Computed values

hexagonal BaFe4O7 (No. 176), neutral oxygen vacancy defect (VO), site 2a at 0 0 0.25, O-rich by r2SCAN+U → change of net moment 0.0 μB
SrSiO3 (Pm-3m), (210) surface, ending in half a plane of SrO over SiO2, from the bulk band edges by HSE06 → ionization energy 5.82 eV
m-HfO2, hydrogen interstitial adjacent to nitrogen at the oxygen position (H(i)–N(O)) by HSE06 (remark: the host may rearrange around N_O–H_i(+6); N_O–H_i(+6) may not be converged; shallow levels aren't counted) → highest stable charge 6 e
rhombohedral Zr3C (No. 166), (10-11)-oriented surface, terminated by a half layer of Zr over Zr and C by r2SCAN → outer atoms move out from slab middle (Zr) -0.49 Å
zircon-type ScAsO4 (No. 141), molybdenum at the arsenic position (MoAs) by HSE06 → transition level above valence band (+1/0) 4.18 eV, transition level below conduction band (+1/0) 1.82 eV, transition level above valence band (-2/-3) 5.40 eV, transition level below conduction band (-2/-3) 0.60 eV
tetragonal BaLa2PtO5 (No. 127), interstitial oxygen (O(i)) by r2SCAN with HSE06 band edges (remark: further charges may be stable) → transition level above valence band (0/-1) 1.33 eV, transition level below conduction band (0/-1) 2.34 eV, transition level above valence band (-1/-2) 2.33 eV, transition level below conduction band (-1/-2) 1.34 eV
BaSr2MgSi2O8 (P-3m1), P on Si's site, in the growth that favours it most by r2SCAN with HSE06 band edges → formation energy with Fermi level in mid gap -0.20 eV
cubic perovskite YRh3B, (110)-oriented surface, terminated by a half layer of Rh over YRhB by r2SCAN → surface energy 2.22 J/m2
tetragonal Sr2Cu2ZnO2S2 (No. 139), neutral sulfur vacancy defect (VS), S-rich by r2SCAN → unrelaxed formation energy 3.73 eV, change of net moment 0.0 μB
tetragonal Cu4CdZnSn2S8 (No. 111), indium at the cadmium position (InCd) by HSE06 → transition level above valence band (+1/0) 1.12 eV, transition level below conduction band (+1/0) 0.01 eV
trigonal BaMgAu2Zn2 (No. 164), (10-10)-oriented surface, terminated by AuZn over BaMg by r2SCAN → work function 3.82 eV
Ni7Ge4 (Imm2), (141) surface, ending in NiGe2 over 4 Ni and, on the other side, ending in NiGe over NiGe and 4 Ni by r2SCAN → mean surface energy 1.59 J/m², mean tensile surface stress averaged over directions 2.6 N/m
tetragonal HfGeS (No. 129), (101)-oriented surface, terminated by S over Ge by r2SCAN → tensile surface stress averaged over directions 3.4 N/m
monoclinic Al2Ge2O7 (No. 15), silicon at the aluminum position (SiAl) by r2SCAN with HSE06 band edges → unpaired electrons (charge +1) 0.00, unpaired electrons (charge 0) 1, unpaired electrons (charge -1) 0.00
CePd2Si2 (I4/mmm), dilute P solute by r2SCAN (remark: it replaces Si) → heat of solution at saturation 0.36 eV, change of volume -1.5 Å³ per solute atom
L12 HfAl3, (110)-oriented surface, terminated by a half layer of Al over HfAl by r2SCAN → tensile surface stress averaged over directions 1.5 N/m